aqueous [Bi(C6H5O2)(H2O)6]²⁺ (distorted pentagonal bipyramidal, singlet, ligand bound by 1 phenolic O, protonated at phenolic O; ligand, in any protonation state: catecholate) was studied in ωB97M-V/SMD//B3LYP-D4 with no outer waters, where its Wiberg bond order from Bi to the ligand's phenolic O equals 0.57, its lowest Wiberg bond order from Bi to water equals 0.13 and its highest Wiberg bond order from Bi to water equals 0.26.